Calculated properties

[HISS] C dangling bond with three Si neighbors and an added Br atom near the polar 4H-SiC/SiO2 interface, 0.9 Å into the 4H-SiC from interface 2, the C face, (000-1), of 4H-SiC against SiO2 (remark: one site in one model; shallow levels aren't counted; a lower structure may be missing; its depth differs with its charge): thermodynamically stable charge state with E_F at the 4H-SiC valence band maximum = 1 e, stable charge q for a Fermi energy at the 4H-SiC conduction-band edge = 0.00 e